We ran r²SCANh on yttrium orthoniobate (space group P2/c) and found that its calculated widest gap near the Fermi level is 4.711 eV and its calculated gap between filled and empty levels is 4.711 eV. Experiment gives YNbO4 (C2/c) a band gap of 4.1 eV.
We ran PBEsol on the point defect F_O (3-fold site) in HfO6SnSr2 (space group C2/m) (16.7% F substitution) and found that its calculated widest gap near the Fermi level is 1.999 eV and its calculated gap between filled and empty levels is 0.000 eV.
We ran PBE0@PBE on ordered Ga0.6Al0.4P (space group Cm) and found that its calculated widest gap near the Fermi level is 2.827 eV and its calculated gap between filled and empty levels is 2.827 eV.
When InAlO3 (space group R32) is calculated with rSCAN, the calculated widest gap near the Fermi level is 3.382 eV and the calculated gap between filled and empty levels is 3.382 eV.